Calculated properties

crystal, case, theory, remark, "number of electrons the electrode gains from the defect, from Bader analysis", "nearest-neighbor distance of the N atom, to Ti [angstrom]", QTAIM atomic charge of N [e]
N on O's site in a stack of orthorhombic Hf0.5Zr0.5O2 between TiN(111) electrodes with 5.6 more O per nm², "1.5 Å from the electrode's outer plane at interface 1, at a site bonded to 2 Hf + 3 Ti, 6.3×10¹³ per cm²", r2SCAN, one site in one model, -0.38, 2.08, -1.84